Task: estimate the HSE06+SOC result for holes in BaSr3Sb2O [I4mm].
Answer: Seebeck coefficient at 300 K (doping 1e+18 per cm³) 416 μV/K, Seebeck coefficient at 300 K (doping 1e+19 per cm³) 225 μV/K, Seebeck coefficient at 300 K (doping 1e+20 per cm³) 67 μV/K and Seebeck coefficient at 300 K (doping 1e+21 per cm³) 21 μV/K

Task: estimate the DFT-r2SCAN result for LaAuO3 [Pbcm] (at 300 K).
Answer: frequency below which heat is carried in 100 nm grains (50%) 68 cm-1 and frequency below which heat is carried in 100 nm grains (90%) 152 cm-1

Q: What does DFT-r2SCAN give for delafossite LuAgO2 [R-3m] (at 600 K)?
A: The lattice thermal conductivity (a) is 4.9 W/(m K), the lattice thermal conductivity (b) is 4.9 W/(m K) and the lattice thermal conductivity (c) is 5.1 W/(m K).

Q: What does r²SCAN+U and HSE06 give for orthorhombic Y2CrVO8 [F222, orthorhombic]?
A: The elastic constant (C11) is 322 GPa, the elastic constant (C12) is 86.2 GPa, the elastic constant (C13) is 92.0 GPa, the elastic constant (C22) is 161 GPa, the elastic constant (C23) is 130 GPa and the elastic constant (C33) is 168 GPa.

Task: estimate the r²SCAN+rVV10 result for orthorhombic Ca3BiTe [Cmce, orthorhombic].
Answer: rms displacement at 298 K (Te, a) 0.131 Å, rms displacement at 298 K (Te, b) 0.090 Å and rms displacement at 298 K (Te, c) 0.095 Å

Task: estimate the DFT-r2SCAN result for Sc5Ru4Pd [P4/mmm].
Answer: resistivity rise at 300 K 0.37 % per K, resistivity at 77 K 1.1 μΩ cm, resistivity of 8nm wire along best of three axes at 300 K 13 μΩ cm, current weighted mean free path at 300 K 15 nm, Drude lifetime at 300 K 21 fs and electronic thermal conductivity by Wiedemann Franz at 300 K 95 W/(m K)

Task: estimate the r²SCAN and r²SCAN+rVV10 result for hexagonal ordered InSe0.75S0.25 [P6_3mc, hexagonal].
Answer: static permittivity 9

Q: What does DFT-r2SCAN give for YAlCO [P63mc] (at 600 K)?
A: The lattice thermal conductivity (a) is 9.0 W/(m K), the lattice thermal conductivity (b) is 9.0 W/(m K) and the lattice thermal conductivity (c) is 8.6 W/(m K).